Calculated properties

With SevenNet-0 (machine-learned potential), we obtain for a neutral B vacancy in calcite-type InBO3 (R-3c) (40-atom cell, from the pure elements) a formation energy of 10.22 eV. Calculations on a neutral Rh vacancy (site 2 of 2) in Rh (P63/mmc) (36-atom cell, from the pure elements) with DFT (PBEsol) yield a formation energy of 2.12 eV. With DFT (PBE), we obtain for a neutral O vacancy in HfO2 (P42/nmc) (48-atom cell, O-rich) (remark: doubtful: it includes the strain energy of another functional's geometry) a formation energy of 5.96 eV. With PET-OMat-S (machine-learned potential), we obtain for the neutral point defect V_Te in trigonal CdHgSTe (P3m1) (vs. pure elements, 36 atoms/cell) a formation energy of 1.22 eV.